{"compound": "tetragonal PbTiO3", "system": "C interstitial, chemical potentials referenced to the elemental phases", "method": "r2SCAN with HSE06 band edges", "remark": "a lower state may be missing; not checked against measurements", "defect formation energy with EF halfway between the VBM and CBM [eV]": 2.72, "equilibrium charge state for a mid-gap Fermi level [e]": 4}